Calculated properties

[PBEsol] Ni diffusion along the Σ11 (113)[1-10] symmetric tilt grain boundary in fcc Rh (remark: the same calculation in r2SCAN missed its lab check): migration barrier of the pair of substitutional Ni and a vacancy on Rh sites (along [1-10]) = 1.01 eV, migration barrier of the pair of substitutional Ni and a vacancy on Rh sites (along [33-2]) = 1.66 eV, migration barrier of the Ni interstitial or interstitialcy (along [1-10]) = 1.86 eV, migration barrier of the Ni interstitial or interstitialcy (along [33-2]) = 1.86 eV